theta-Al2O3, N replacing O paired with Mg replacing Al, charge +1, spin 1/2, on the O site with 3 Al at a mean 1.83 Å and the Al site with 6 O at a mean 1.93 Å, about C1 symmetry, nucleus: O with 3 Al at 1.78 to 2.02 Å and 1 Mg at 2.02 Å, 3.08 Å from the atom with the most spin
functional: PBEsol on HSE06 geometries
isotropic hyperfine interaction with the oxygen-17 nucleus: -2.45 MHz
electron–nuclear dipolar coupling constant T for ¹⁷O (A∥ = A_iso + 2T): -2.39 MHz
¹⁷O quadrupole coupling constant: 2.31 MHz
integrated spin magnetization in the atom's Voronoi volume: 0.014 electrons

monoclinic HfO2, vanadium replacing Hf, charge 0, spin 1/2, about C1 symmetry, nucleus: O with 1 V at 1.84 Å and 2 Hf at 2.14 to 2.18 Å, 1.84 Å from the atom with the most spin
functional: PBEsol on HSE06 geometries
isotropic hyperfine interaction with the oxygen-17 nucleus: 5.87 MHz
electron–nuclear dipolar coupling constant T for ¹⁷O (A∥ = A_iso + 2T): -5.69 MHz
¹⁷O quadrupole coupling constant: -2.13 MHz
integrated spin magnetization in the atom's Voronoi volume: -0.002 electrons